DFT results

CuZn2GaS4 (space group I-42m) by DFT (r2SCAN) → magnetic moment 0.00 Bohr magnetons per atom
Mg2Ir5GaB2 (space group P4/mbm) by DFT (r2SCAN) → magnetic moment 0.00 Bohr magnetons per atom
Te2O5 (tellurium pentoxide) (space group P21) by DFT (r2SCAN) → magnetic moment 0.00 Bohr magnetons per atom
Sr2PdSn6 (space group Cmce) by DFT-PBEsol → magnetic moment 0.00 Bohr magnetons per atom
hcp yttrium by DFT (r2SCAN) → magnetic moment 0.69 Bohr magnetons per atom
Ra2CaO3 (space group P-3m1) by DFT (r2SCAN) → magnetic moment 0.00 Bohr magnetons per atom
MgZrGa2 (space group P4/mmm) by DFT (r2SCAN) → magnetic moment 0.00 Bohr magnetons per atom
Eu3InO (space group Pm-3m) by DFT (r2SCAN) (remark: the magnetic order is undecided) → magnetic moment 0.00 Bohr magnetons per atom
B2 FeCo by DFT (r2SCAN) → magnetic moment 2.41 Bohr magnetons per atom; vs experiment: saturation moment per atom 2.35 μB (CuZn type, 0 K, ordered state)
Mg2ZnS3 (space group Cc) by r2SCAN+rVV10 → magnetic moment 0.00 Bohr magnetons per atom
perovskite calcium hafnium oxide by DFT (r2SCAN) → magnetic moment 0.00 Bohr magnetons per atom
HfTiN2 (space group P4/mmm) by DFT (r2SCAN) → magnetic moment 0.00 Bohr magnetons per atom
face-centered cubic hafnium metal by DFT (r2SCAN) → magnetic moment 0.00 Bohr magnetons per atom
Y2Ni3B6 (space group Cmmm) by DFT (r2SCAN) → magnetic moment 0.05 Bohr magnetons per atom
Ca2YO3 (space group Immm) by DFT (r2SCAN) → magnetic moment 0.00 Bohr magnetons per atom
NaCa4B3N6 (space group Im-3m) by DFT (r2SCAN) → magnetic moment 0.00 Bohr magnetons per atom
Nb5Al2C3 (space group R-3m) by DFT (r2SCAN) → magnetic moment 0.00 Bohr magnetons per atom
Al2BiSb (space group I-42d) by r2SCAN+rVV10 → magnetic moment 0.00 Bohr magnetons per atom
Aurivillius-phase barium bismuth tantalate (space group I4/mmm) by DFT (r2SCAN) → magnetic moment 0.00 Bohr magnetons per atom
CaPtGa4 (space group Cmcm) by DFT (r2SCAN) → magnetic moment 0.00 Bohr magnetons per atom
CrB-type YSi (space group Cmcm) by DFT (r2SCAN) → magnetic moment 0.00 Bohr magnetons per atom
HfSnO4 (space group P2/c) by DFT (r2SCAN) → magnetic moment 0.00 Bohr magnetons per atom
CsCu2Sc3Se6 (space group C2/m) by DFT (r2SCAN) → magnetic moment 0.00 Bohr magnetons per atom
MnGe2 (space group I4/mcm) by DFT (r2SCAN) → magnetic moment 0.00 Bohr magnetons per atom